formula  system  theory  remark  result
Al(CH3)2I(ads) → Al(CH3)2(ads) + I(ads) on Al-terminated D023-ZrAl3(110)  -  harmonic transition-state theory on RPBE//rev-vdW-DF2  -  log10 of the forward rate constant in s⁻¹ (200 °C) 12.0; log10 of the forward rate constant in s⁻¹ (300 °C) 12.1; log10 of the forward rate constant in s⁻¹ (400 °C) 12.2; log10 of the backward rate constant in s⁻¹ (300 °C, per site at unit coverages) 8.4; log10 of the reaction probability per collision from the gas (300 °C) -1.8
bare TiN(100)  C atom (in C6H14N; bonded to H, N and 2 C; one of 2 alike) of the adsorbed product of the step SiH3* → SiH2* + H* (earlier: SiH3(NiPr2) dissociates at its bond to NiPr2), coverage 0.86 per nm²  PBEsol ΔSCF on r2SCAN+rVV10 geometries  its lab check passed, but had no case like this; the product may have lower forms; the hole is probably overscreened in this small cell  core-level C 1s binding energy (from the Fermi level, calibrated to one measured line) 286.21 eV
beta-Ga2O3  substitutional Ca impurity at the Ga site adjacent to the O vacancy, charge +3, spin 1, on the Ga site with 4 O at a mean 1.84 Å and the O site with 3 Ga at a mean 1.91 Å, about C1 symmetry, nucleus: O with 2 Ga at 1.91 to 2.07 Å and 1 Ca at 2.37 Å, with the most spin, mean of 2 alike  hybrid DFT (HSE06)  -  net p spin on the atom (in its PAW sphere) 0.676 electrons
cubic In2O3  substitutional Ga impurity at the In site adjacent to an interstitial F atom, charge 0, spin 1/2, on the In site with 6 O at a mean 2.18 Å, about C1 symmetry, nucleus: In with 6 O at 2.13 to 2.24 Å, 4.47 Å from the atom with the most spin  PBEsol on HSE06 geometries  -  quadrupole coupling eQVzz/h of ¹¹⁵In 129 MHz; net spin on the atom (in its Voronoi cell) 0.004 electrons